Computed values

When tetragonal Ba$_2$ZrTe$_2$Se$_2$ (space group I4/mmm, tetragonal) is calculated with r²SCAN+rVV10, the volume is 33.7 Å³/atom.
We ran isotropic Eliashberg theory in PBEsol on LiPdH2 (space group I41/amd) and found that its superconducting temperature by isotropic Eliashberg theory is 0.8 K.
When orthorhombic NiRh$_2$O$_4$ (space group Imma, orthorhombic) is calculated with r²SCAN+U, the density is 7.09 g/cm³ and the energy above competing phases is 48 meV/atom.
When Cs2NpO4 (space group I4/mmm) (temperature: 300) is calculated with Boltzmann equation in r²SCAN+U (remark: without scattering by spins), the mean lattice thermal conductivity at 300 K by the Boltzmann equation in r2SCAN+U is 4.39 W/(m K), the lattice thermal conductivity in r2SCAN+U at 300 K in the worst direction is 1.22 W/(m K) and the ratio of the lattice thermal conductivity in r2SCAN+U at 300 K in the best direction to that in the worst is 4.9.
When trigonal Zn$_2$GaO$_2$N (space group P3m1, trigonal) is calculated with HSE06, the net magnetic moment is 0.00 μB/atom.
Experiment gives ZnGeP2 (I-42d) a hole mass of 0.5 m_e (260 to 430 K, transport). We ran r2SCAN on chalcopyrite ZnGeP2 (space group I-42d) and found that its hole mass in the lightest direction is 0.37 mₑ, its hole mass in the heaviest direction is 0.40 mₑ, its density-of-states mass of the holes is 0.53 mₑ, its holes' distance to the next band at their edge is 0.08 eV, its holes' least distance to the next band, among the states near their edge is 0.01 eV and its distance from the holes' edge to the other spin's is 0.00 eV.
When hexagonal TiBeSi (space group P$\bar{6}$m2, hexagonal) is calculated with r2SCAN, the phonon-limited resistivity at 300 K is 13.5 μΩ cm.
When monoclinic Li$_2$ScZrSb$_8$O$_{15}$N (space group C2, monoclinic) is calculated with r²SCAN+rVV10, the volume is 15.7 Å³/atom.
We ran r2SCAN on tetragonal MnCu$_3$ (space group I4/mmm, tetragonal) and found that its net magnetic moment is 0.00 μB/atom.
When InAlSb2 (space group I-42d) (temperature: 300, bands: hse06, doping: 19) is calculated with Boltzmann transport at a constant relaxation time (r²SCAN's bands fitted to HSE06's, with spin-orbit coupling), the Seebeck coefficient with 10¹⁹ holes per cm³ at 300 K from the bands alone is 227 μV/K, the conductivity mass with 10¹⁹ holes per cm³ at 300 K is 0.36 mₑ, the complexity factor with 10¹⁹ holes per cm³ at 300 K is 1.9, the peak power factor with holes at 300 K for 10 fs is 5.0 μW/(cm K²), the peak power factor with holes at 300 K for 10 fs along the best axis is 5.0 μW/(cm K²) and the ratio of the best axis's peak power factor with holes at 300 K to the worst axis's at that doping is 1.0.
When rhombohedral MgZr$_2$B$_4$C (space group R$\bar{3}$m, rhombohedral) is calculated with r2SCAN, the net magnetic moment is 0.00 μB/atom.
When orthorhombic BaSbF$_5$ (space group Pbcm, orthorhombic) is calculated with r²SCAN+rVV10, the formation energy is -3.31 eV/atom.